Within hybrid DFT (HSE06), WO3 [P4/nmm] is found to have a theoretical band gap of 1.72 eV. Measurements on WO3 (phase not stated) find a band gap of 2.8 eV (orthorhombic).

The point defect Pt(Ag) in AuAg2 [#139] (1 in 18) was studied in AM05 (remark: doubtful: it includes the strain energy of another functional's geometry), where its substitution energy equals -0.07 eV.

V4GaGe [P4/mmm] was studied in N12, where its density of states within about 0.4 eV of the Fermi level equals 0.799 states/eV per atom.

Within DFT (r2SCAN), Li2PtF6 [P42/mnm] is found to have a formation energy of -2.35 eV/atom.

Within hybrid DFT (HSE06), a sheet of ZrSnPtS6 [Cm] (1 layer) (remark: doubtful: it includes the strain energy of another functional's geometry) is found to have a formation energy of -0.85 eV/atom.

Within PET-OMAD-S (machine-learned potential), Ti2V3C4 [#12] is found to have a formation energy of -0.73 eV/atom.

HgTl2PbBr4 [#12] was studied in SevenNet-l3i5 (machine-learned potential) (remark: doubtful: it relaxed to a cell whose proportions differ from the given one's by over 8%), where its formation energy equals -0.82 eV/atom.

Within r²SCAN+rVV10, the point defect Nb(Cu) in stannite-type Cu2CdSnSe4 (1 in 8) (remark: doubtful: the moment doesn't fit the electron count, so bands are partly filled on this k-mesh) is found to have a net spin moment of the cell of 1.107 μB and a largest spin moment on one atom of 0.847 μB.